Calculated properties

[DFT-r2SCAN] InIr₄MgSc₂ (P4/mmm): bare intraband plasma frequency ħω_p = 5.31 eV, energy of the lowest plasmon mode = 13.24 eV, plasmonic FOM (−Re ε/Im ε) at 633 nm = 0.49, total solar absorptance of an opaque surface = 41 %, visible transmittance T_vis at a film thickness of 10 nm = 33 %, width of the photon-energy range with hyperbolic dispersion = 0.00 eV
[r2SCAN+rVV10] Ba₂NRuZn (P4/mmm): imaginary part of the dielectric constant due to interband transitions at 3 eV = 5.1, imaginary part of the dielectric constant due to interband transitions at 5 eV = 4.1
[r2SCAN+U] BaCoO₅Te (C2/c): Néel temperature = 20 K, mean-field critical temperature = 26 K, Curie–Weiss temperature = -26 K, magnon energy bandwidth = 5.2 meV, spin-wave velocity v_sw (maximum) = 3.0 km s⁻¹, minimum spin-wave velocity = 1.5 km s⁻¹
[r2SCAN+rVV10 shifted to the HSE06 gap] Ca₃Cu₂I₂O₄ (I4/mmm): refractive index for 589 nm light polarised normal to the c axis = 2.84, refractive index along the c axis at 589 nm = 2.11
[r2SCAN+U] Hg₂NiO₆Te (R3̄): energy separation to the next valence band of the same spin = 0.00 eV
[r2SCAN+rVV10] Ba₂CdS₆U (C2/m): hole effective mass along the b axis = 0.78 m_0, hole effective mass at 4° from the c axis = 1.4 m_0, effective hole mass along a direction tilted 4° from the normal to the b–c plane = 13 m_0
[r2SCAN+rVV10] Br₆PtPu (C2/m): calculated minimum vertical gap between the valence and conduction bands = 0.69 eV, bandgap calculated with spin–orbit coupling (SOC) = 0.59 eV
[DFT-r2SCAN] Sc3Cu2Al4 (C2/m): real part of the dielectric function at 633 nm = -3.3, imaginary dielectric function ε_2(633 nm) = 12